We ran r²SCAN on orthorhombic Fe2SiP in Pmc2_1, #26 (ferromagnetic) and found that its density of states within about 0.2 eV of the Fermi level is 0.669 states/eV per atom, its spin polarisation near the Fermi level is -58.78 % and its largest spin moment on one atom is 0.976 μB.
We ran GGA-PBEsol on rhombohedral NbSiC2 in R3m, #160 and found that its density of states within about 0.2 eV of the Fermi level is 0.458 states/eV per atom, its mean Fermi velocity is 3.427 10⁵ m/s, its Drude plasma energy (mean over directions) is 3.831 eV, its Drude plasma energy (in the basal plane) is 3.829 eV, its Drude plasma energy (along c) is 3.835 eV and its resistivity times mean free path, ρλ (mean over directions) is 13.74 10⁻¹⁶ Ω m².
When trigonal ordered Sn0.25Si0.75 in P-3m1, #164 (at the lattice parameters of GeSi3) is calculated with GGA-PBE, the density of states within about 0.2 eV of the Fermi level is 0.108 states/eV per atom.
When Li2HgBi in F-43m (on the lattice of Li2AuBi) is calculated with WC, the density of states within about 0.2 eV of the Fermi level is 0.537 states/eV per atom and the mean Fermi velocity is 5.525 10⁵ m/s.
When HgGaSe2Br in P2/m (on the lattice of CdGaSe2Br) is calculated with r²SCAN (remark: doubtful), the density of states within about 0.2 eV of the Fermi level is 0.021 states/eV per atom.
We ran r²SCAN on B2 AuZn in Pm-3m (at 12 GPa) and found that its density of states within about 0.2 eV of the Fermi level is 0.216 states/eV per atom and its mean Fermi velocity is 15.54 10⁵ m/s.
When hexagonal ordered Ti0.5Zr0.5N in P-6m2, #187 (biaxially strained by +1% in the (10-10) plane) is calculated with GGA-PBE, the density of states within about 0.2 eV of the Fermi level is 0.302 states/eV per atom, the mean Fermi velocity is 4.942 10⁵ m/s, the energy relative to the unstrained cell is 3.907 meV/atom and the mean in-plane stress, positive in tension is 5.345 GPa.
We ran rSCAN on MnP-type PdGe in Pnma and found that its density of states within about 0.2 eV of the Fermi level is 0.232 states/eV per atom.